Calculated properties

Task: estimate the r2SCANh result for Ag2ZnSiSSe3 (Cc, #9).
Answer: theoretical bandgap energy 1.40 eV

Task: estimate the r2SCAN+rVV10 result for Bi5SbS4Te5 (P3m1, #156).
Answer: theoretical bandgap energy 0.38 eV

Task: estimate the AM05 result for CaIn2SrCl6 (R3).
Answer: theoretical bandgap energy 3.84 eV

Task: estimate the PBEsol+DMFT result for Rb2MoBr5I (I4mm, #107).
Answer: theoretical bandgap energy 0.00 eV

Q: What does DD-PBE0 give for YZrNO2 (I212121, #24) (at 8 GPa)?
A: The theoretical bandgap energy is 3.54 eV.

Task: estimate the DD-RSH-CAM result for SbSe2 (C2/m, #12) (-2% (001) biaxial strain).
Answer: theoretical bandgap energy 1.08 eV

Task: estimate the vdW-DF-cx result for VSe5 (Cmcm) (no spin).
Answer: theoretical bandgap energy 0.00 eV

Q: What does HSE06 give for CoAl3 (P63/mmc, #194) (+0.75% axial strain in the [0001] direction)?
A: The theoretical bandgap energy is 0.00 eV.

Task: estimate the GW (G0W0@r2SCAN) result for CdGa4Sb4Se (R3m, #160) (+1.6% (0001) biaxial strain) (remark: doubtful: the result may have an error that comes from the set-up or the analysis).
Answer: theoretical bandgap energy 0.80 eV

Task: estimate the GW (G0W0@r2SCAN) result for BaFeSeO6 (C2) (spins up-up-down-down).
Answer: theoretical bandgap energy 2.21 eV

Task: estimate the r2SCAN result for BeHg4Te5 (I-4, #82) (+2.4% (001) biaxial strain, out-of-plane dimension fixed) (remark: doubtful: the gap is so narrow that the bands may be crossed or inverted).
Answer: theoretical bandgap energy 0.06 eV

Task: estimate the HISS result for Ag2Zn2AlGaSe6 (P1, #1) (-3% axial strain in the [010] direction).
Answer: theoretical bandgap energy 1.72 eV

Task: estimate the r2SCAN+rVV10 result for 2H-WTe2 (P63/mmc).
Answer: theoretical bandgap energy 0.97 eV
As measured, WTe2 (1T', 6-layer polytype) has a band gap of 0.06 eV (quantum spin Hall monolayer on bilayer graphene/6H-SiC, ARPES).

Q: What does PBEsol give for Co5PdCu2 (R3m)?
A: The theoretical bandgap energy is 0.00 eV.

Task: estimate the PBEsol+D3 result for BaAl4 (I4/mmm, #139) (-1.5% (001) biaxial strain).
Answer: theoretical bandgap energy 0.00 eV

Task: estimate the HSE06 result for Rb3AlF6 (I4/mmm, #139) (cell parameters taken from Cs3AlF6).
Answer: theoretical bandgap energy 6.95 eV

Q: What does r2SCAN give for titanium monosilicide (P213, #198)?
A: The theoretical bandgap energy is 0.00 eV.
Measurements on TiSi (Pnma) find a band gap of 0 eV (metallic, no gap).

Task: estimate the r2SCAN result for TlGeSbBr6 (P312).
Answer: theoretical bandgap energy 2.29 eV

Task: estimate the LDA result for PbSn2Mg2Te5 (I4mm) (+2% uniaxial strain along [110]).
Answer: theoretical bandgap energy 0.32 eV

Q: What does DD-RSH-CAM give for ScAl2N3 (Amm2, #38)?
A: The theoretical bandgap energy is 3.83 eV.

Q: What does PBEsol give for Ga6AlSb6As (R3m, #160) (at 2 GPa)?
A: The theoretical bandgap energy is 0.00 eV.

Q: What does HSE06 give for MgHgZnTe3 (Imm2, #44) (under +5.4% shear between [010] and [001])?
A: The theoretical bandgap energy is 1.39 eV.

Q: What does HSE06+D3(BJ) give for TaW3SSe7 (P3m1) (-1% uniaxial strain along [11-20])?
A: The theoretical bandgap energy is 0.00 eV.

Task: estimate the PBEsol result for epsilon-FeSi-type nickel monosilicide (under +4.5% shear between [001] and [110]).
Answer: theoretical bandgap energy 0.00 eV
Experimentally, unstrained NiSi (Pnma) has a band gap of 0 eV (metallic, no gap).

Task: estimate the revPBE0 result for GdI3O9 (P21/c).
Answer: theoretical bandgap energy 5.17 eV

Task: estimate the HISS+SOC result for Ta5Ru (Cmmm).
Answer: theoretical bandgap energy 0.00 eV

Task: estimate the r2SCAN result for AgGaSeSO8 (C2/m, #12) (C2/m-ordered, unlike-pair fraction 0%).
Answer: theoretical bandgap energy 2.20 eV

Task: estimate the LDA result for ZrNbMn2 (P4/mmm, #123).
Answer: theoretical bandgap energy 0.00 eV

Q: What does r2SCAN give for Mn2IrCo2PdGa2 (P-4m2) (at 8 GPa)?
A: The theoretical bandgap energy is 0.00 eV.

Q: What does HSE06 give for RuCo3Ge3Si (R3, #146)?
A: The theoretical bandgap energy is 0.00 eV.

Q: What does HSE06 give for chalcopyrite cadmium germanium diphosphide (I-42d, #122) (I-4-ordered)?
A: The theoretical bandgap energy is 1.79 eV.
Experimentally, CdGeP2 (chalcopyrite, I-42d) has a band gap of 1.72 eV (298 K, direct).

Q: What does AM05 give for VNi6Si (P4/mmm, #123) (+1.6% axial strain in the [100] direction)?
A: The theoretical bandgap energy is 0.00 eV.